[PBE+D3(BJ)] As4P3I3 (space group Cm, no. 8), sheet, 1 ML: cleavage energy = 0.36 J/m2
[PET-OMat-S+D3(BJ) (machine-learned potential)] 10H-lead iodide (space group P3m1, no. 156), sheet, 1 ML: cleavage energy = 0.19 J/m2
[r2SCAN+D3(BJ)] hexagonal gallium telluride, sheet, 1 ML: cleavage energy = 0.24 J/m2
[rev-vdW-DF2] C (space group R-3m), sheet, 1 layer: cleavage energy = 0.32 J/m2
[PBE+D3(BJ)] GaInSeTe (space group R3m, no. 160), sheet, 2-layer slab: cleavage energy = 0.33 J/m2
[PBE+D3(BJ)] alpha-SnO (space group P4/nmm), sheet, 1 layer: cleavage energy = 0.55 J/m2
[DFT-LDA] zinc iodide (space group P42/nmc, no. 137), sheet, 3-layer slab: cleavage energy = 0.15 J/m2
[PBE+D3(BJ)] Ta2PdS5Se (space group Cm, no. 8), sheet, 2-layer slab: cleavage energy = 0.55 J/m2
[r2SCAN+D3(BJ)] In3GaTe4 (space group Pm), sheet, 3 layers: cleavage energy = 0.25 J/m2
[PBE+D3(BJ)] BiLaO2I2 (space group P4mm, no. 99), sheet, 2-layer slab: cleavage energy = 0.34 J/m2
[PET-MAD-S 1.6+D3(BJ) (machine-learned potential)] BiSbSeTe2 (space group C2/m), sheet, 1 layer: cleavage energy = 0.35 J/m2
[PET-OMat-S+D3(BJ) (machine-learned potential)] WS2 (space group P63/mmc), sheet, 2 layers: cleavage energy = 0.54 J/m2
[r2SCAN+rVV10] boron nitride (space group P-6m2, no. 187), sheet, 2-layer slab: cleavage energy = 0.39 J/m2
[PBE+D3(BJ)] antimony telluride (space group R-3m, no. 166), sheet, 1 ML: cleavage energy = 0.48 J/m2
[PET-OMAD-S+D3(BJ) (machine-learned potential)] In2Bi2As3Br3 (space group Cm, no. 8), sheet, 3-layer slab: cleavage energy = 0.58 J/m2
[PET-OMAD-S+D3(BJ) (machine-learned potential)] AlCuI4 (space group C2/m, no. 12), sheet, 3-layer slab: cleavage energy = 0.47 J/m2
[DFT-LDA] Janus SnSSe (space group P3m1), sheet, 4 layers: cleavage energy = 0.20 J/m2
[PBE+D3(BJ)] SnCuO2 (space group P4mm, no. 99), sheet, 3-layer slab: cleavage energy = 0.39 J/m2
[optB88-vdW] ordered W0.5Mo0.5Se2 (space group Pmmn, no. 59), sheet, 1 ML: cleavage energy = 0.41 J/m2
[PBE+D3(BJ)] ReMoS2Se2 (space group Cm, no. 8), sheet, 1 ML: cleavage energy = 0.63 J/m2
[SevenNet-0+D3(BJ) (machine-learned potential)] YLaGeI2 (space group R3m, no. 160), sheet, 3-layer slab: cleavage energy = 0.19 J/m2
[rev-vdW-DF2] titanium oxybromide (space group Pmmn, no. 59), sheet, 1 ML (remark: doubtful): cleavage energy = 0.23 J/m2
[rev-vdW-DF2] α-germanium selenide (space group Pnma, no. 62), sheet, 1 ML: cleavage energy = 0.48 J/m2
[PBE+D3(BJ)] MoSTe (space group R3m, no. 160), sheet, 1 ML: cleavage energy = 0.67 J/m2